DFT results

[PBEsol on r2SCAN+rVV10 geometries] perovskite SrTiO3 with 1 Sc for Ti and 1 Nb for Ti in 8 formula units, lowest arrangement found, stress-free, space group P1, pseudocubic axes a ≤ b ≤ c (remark: not checked against measurements; functionals give different space groups): mean Born effective charge of Nb along a = 6.95 e, mean Born effective charge of Nb along b = 8.10 e, mean Born effective charge of Nb along c = 8.11 e, mean Born effective charge of Sc along a = 4.99 e, mean Born effective charge of Sc along b = 5.14 e, mean Born effective charge of Sc along c = 5.14 e